Computed values

compound  symmetry  experiment  method  result
RhZn  C2/m, #12  -  r²SCAN  principal component of the electric field gradient at the rhodium site -2.89 ×10²¹ V/m²; EFG asymmetry parameter η at the Rh site 0.03; principal component of the electric field gradient at the zinc site -4.31 ×10²¹ V/m²; EFG asymmetry parameter η at the Zn site 0.16; Zn quadrupolar coupling magnitude 12.7 MHz; highest Zn NQR frequency 3.80 MHz
La<sub>2</sub>PtBr<sub>2</sub>  R-3m, #166  -  HSE  computed band gap 0.00 eV
Ba<sub>2</sub>TmSbO<sub>6</sub>  Fm-3m, #225  -  r²SCAN  highest O NQR frequency 1.26 MHz
GdFe<sub>2</sub>Si<sub>2</sub>  I4/mmm, #139  -  r²SCAN  plasma energy ħω_p 4.00 eV; rms Fermi velocity ⟨v_F²⟩^(1/2) 6.02 ×10⁵ m/s; λ × ρ<sub>0</sub> 20.7 ×10⁻¹⁶ Ω m²; lowest plasma frequency ω<sub>p</sub> 3.51 eV; ω<sub>p</sub>,max 4.84 eV; ρλ product along the best axis 16.0 ×10⁻¹⁶ Ω m²
CsInMo2O8  P-3m1  -  r²SCAN  Cs 5p electron count per atom (filled states) 6.0; centre of gravity of the occupied Cs 5p states with respect to the top of the valence band -5.30 eV; In 5s electron count per atom (filled states) 0.5; centre of gravity of the occupied In 5s states with respect to the top of the valence band -5.35 eV; In 5p electron count per atom (filled states) 0.7; centre of gravity of the occupied In 5p states with respect to the top of the valence band -3.57 eV
Ca5Cu2In  I4/mcm  -  r²SCAN  elastic modulus c<sub>11</sub> 48.9 GPa; elastic modulus c<sub>12</sub> 30.0 GPa; elastic modulus c<sub>13</sub> 23.2 GPa; elastic modulus c<sub>33</sub> 48.2 GPa; elastic modulus c<sub>44</sub> 18.1 GPa; elastic modulus c<sub>66</sub> 24.9 GPa
RbHgAlF<sub>6</sub>  P312, #149  -  r²SCAN  formation enthalpy -2.94 eV/atom
RuCu<sub>4</sub>Zn<sub>5</sub>  Pmmm, #47  -  r²SCAN  K<sub>0</sub> 145 GPa
Zr<sub>6</sub>BBi<sub>2</sub>  P-62m, #189  -  r²SCAN  maximum ρλ over the transport axes 115 ×10⁻¹⁶ Ω m²
Cs<sub>2</sub>O  P-3m1, #164  Cs2O (R-3m): formation enthalpy = -82.7 kcal/mol, or -1.2 eV/atom (298 K)  r²SCAN+rVV10  formation enthalpy -1.19 eV/atom
CeAl<sub>4</sub>C<sub>4</sub>  I4/m, #87  -  r²SCAN  formation enthalpy -0.30 eV/atom
Zn<sub>8</sub>Si  I4/mmm, #139  -  r²SCAN  σ<sub>abs</sub>/V for a small spherical nanoparticle in water at λ = 400–700 nm 6.4 μm²/μm³; σ<sub>abs</sub>/V for a small spherical nanoparticle in water at λ = 700–1350 nm 0.61 μm²/μm³